Calculations on a 2D form of MoW$_{2}$S$_{6}$ with HSE06@PBE yield an electron affinity of 3.60 eV.
Calculations on a 2D form of ordered W$_{0.5}$Mo$_{0.5}$S$_{2}$ (-0.75% in-plane uniaxial strain perpendicular to the shortest lattice vector) with hybrid DFT (HSE06) yield an electron affinity of 4.03 eV.
With RPBE, we obtain for a 2D form of SnSe an electron affinity of 3.23 eV.
With DFT (LDA), we obtain for a 2D form of GeSb$_{2}$S$_{4}$ (remark: doubtful) an electron affinity of 5.10 eV.
With DFT (PBE), we obtain for a 2D form of PbSn$_{3}$O$_{4}$ (remark: doubtful) an electron affinity of 2.09 eV.
With DFT (PBE), we obtain for a 2D form of As$_{2}$S$_{3}$ an electron affinity of 4.59 eV.
Calculations on a 2D form of ZrS$_{2}$ (-0.75% equibiaxial in-plane strain) with DFT (LDA) yield an electron affinity of 5.57 eV.
With r2SCAN+rVV10, we obtain for a 2D form of GaS an electron affinity of 3.71 eV.